Calculated properties

[LAK on r²SCAN geometries] a-InGaZnO4 (cooling rate 3 K/ps), Zn atom (bonded to 4 O; 3.04 Å from the defect) at interstitial H (charge +1; as a hydroxyl; nearest metals Ga at 2.4 Å, Zn at 2.5 Å, In at 2.9 Å, Zn at 3.0 Å and Ga at 3.3 Å) (remark: such values missed their lab check; a learned potential made the glass): ⁶⁷Zn NMR quadrupolar coupling parameter C_Q = -16.3 MHz
[r2SCAN] amorphous indium gallium zinc oxide with an atomic ratio of In:Ga:Zn = 1:3:6, O atom (bonded to 1 Ga and 3 Zn; 2.88 Å from the defect) at an O vacancy (charge +2; the missing O was bonded to 1 Ga and 3 Zn; nearest metals Zn at 2.3 Å, Zn at 2.5 Å, Zn at 2.6 Å, Ga at 2.8 Å and Zn at 3.2 Å) (remark: not checked against measurements; a learned potential made the glass; includes a lasting rearrangement of the glass; without the cell's charged background, about 0.2 eV higher per unit of positive charge; with the core hole its sign may differ): O 1s BE shift (initial state only) vs. mean O BE of the defect-free film = 0.12 eV, initial-state O 1s core-level binding energy shift relative to the same atom in the defect-free structure = -0.05 eV
[PBEsol ΔSCF on r²SCAN geometries] zinc-blende GaAs (space group F-43m), Mg on Ga's site next to O on As's site, charge 0, atom: O with 2 Ga at 1.97 Å and 1 Mg at 2.00 Å, part of the defect (remark: such values missed their lab check; one k-point can split like atoms by about 0.3 eV; less sure, as charge may have moved towards the hole): O 1s BE shift referenced to the oxygen-on-arsenic defect with charge +1 = -0.38 eV
[LAK on r²SCAN geometries] a-In-Zn-O (cation ratio In:Zn = 1:5), O atom (bonded to 1 In and 2 Zn; to 1 In and 3 Zn without the defect; 3.37 Å from the defect) at an O vacancy (charge +2; the missing O was bonded to 3 In and 1 Zn; nearest metals In at 2.3 Å, In at 2.4 Å, In at 2.7 Å, Zn at 2.8 Å and Zn at 3.2 Å) (remark: such values missed their lab check; a learned potential made the glass): ¹⁷O quadrupole coupling C_Q (eQV_zz/h) = 2.77 MHz